Calculated properties

Compound, System, Functional, Result
gaseous CoCp(NMe3), name: (cyclopentadienyl)(trimethylamine)cobalt, ωB97X-D3(BJ), Co Hirshfeld charge 0.04 e; sum of Hirshfeld atomic charges over the C5H5 ligand -0.31 e; Hirshfeld q(NMe3) 0.27 e; Hirshfeld spin population on the Co atom 1.85; Hirshfeld α − β electron population of the cyclopentadienyl ligand 0.10; Hirshfeld spin on NMe3 0.06
gaseous CoCp(CO)(SMe2)⁺, "doublet, cation of: carbonyl(cyclopentadienyl)(dimethyl sulfide)cobalt", ωB97X-D3(BJ), Co Hirshfeld charge 0.13 e; sum of Hirshfeld atomic charges over the C5H5 ligand 0.30 e; Hirshfeld charge on the CO ligand 0.14 e; Hirshfeld charge on the dimethyl sulphide ligand 0.43 e; Hirshfeld spin population on the Co atom 0.97; Hirshfeld α − β electron population of the cyclopentadienyl ligand 0.01